Simulation summary

Within r2SCAN+rVV10, HfTeS (space group #12) is found to have a real part of the dielectric constant at a wavelength of 633 nm of 11 and an imaginary dielectric function ε2(633 nm) of 9.3. Within r2SCAN+U+rVV10, TlNpVCl6 (space group #163) is found to have an absolute value of the spin moment μS at the Np site (SOC included) of 3.55 Bohr magnetons and an absolute value of the spin moment μS at the V site (SOC included) of 2.49 Bohr magnetons. Within r2SCAN+rVV10, Ca2PBr (space group #166) is found to have an E_above_hull of 0.0 meV per atom, a cohesive energy Ec of 4.17 eV/atom and a density of 2.98 g/cc. Within DFT-r2SCAN, La6IrPt5 (space group #12) is found to have a reflectivity (450 nm) of 40 %, a reflectivity (550 nm) of 57 %, a reflectivity (633 nm) of 65 % and a reflectivity (650 nm) of 63 %. Within DFT-r2SCAN, MgVRhIr (space group #99) is found to have a bare Drude plasma energy of 5.33 eV, a smallest principal Drude plasma energy ħω_p of 4.55 eV, a lowest plasmon frequency of 10.42 eV, a solar energy absorption of an opaque layer of 40 %, a fraction of daylight transmitted by a 10-nm-thick film of 16 % and a spectral extent of optical hyperbolicity of 0.00 eV. RbOsOCl4 (space group #12) was studied in r2SCAN+rVV10, where its dNN(Os–O) equals 1.87 Å, its dNN(Os–Cl) equals 2.33 Å and its dNN(Rb–Cl) equals 3.22 Å. Ba2Cu2ThTe5 (space group #12) was studied in r2SCAN+rVV10, where its electron effective mass equals 0.45 m_e. Within DFT-r2SCAN, YbPd2Si (space group #62) is found to have a mean atoms-in-molecules (AIM) basin volume for Yb of 15.1 Å^3, a mean atoms-in-molecules (AIM) basin volume for Pd of 19.9 Å^3 and a mean atoms-in-molecules (AIM) basin volume for Si of 14.5 Å^3. Within DFT-r2SCAN, ZrAu2Zn8 (space group Immm) is found to have an interband part of Im ε(ω) at a photon energy of 0.5 eV of 51, an interband part of Im ε(ω) at a photon energy of 0.75 eV of 44, an interband part of Im ε(ω) at a photon energy of 1 eV of 47, an interband part of Im ε(ω) at a photon energy of 1.25 eV of 44, an interband part of Im ε(ω) at a photon energy of 1.5 eV of 39 and an interband part of Im ε(ω) at a photon energy of 2 eV of 28. Within DFT-r2SCAN, YCu2Sn2 (space group #129) is found to have an EFG tensor eigenvalue Vzz for Y of 3.07 ×10²¹ V/m² and an EFG asymmetry parameter η at the Y site of 0.00. Within r2SCAN+rVV10, Ca3LaNi2 (space group #12) is found to have a formation energy per atom of -0.09 eV/atom. Within r2SCAN+rVV10, ordered Ba2In0.5Ga0.5 (space group #123) is found to have a dNN(Ba–Ga) of 3.48 Å and a dNN(Ba–In) of 3.60 Å. MnFe3N4 (space group I-42m) was studied in DFT-HSE06, where its calculated spin-resolved band gap (one channel) equals 1.99 eV. Within DFT-r2SCAN, Ag4Al5 (space group #12) is found to have a g(EF) of 0.32 per eV per atom. Cr6US8 (space group #148) was studied in DFT-r2SCAN, where its max. atomic-sphere spin moment ms equals 2.88 Bohr magnetons. TbMo6S8 (space group R-3) was studied in DFT-r2SCAN, where its B0 equals 96 GPa.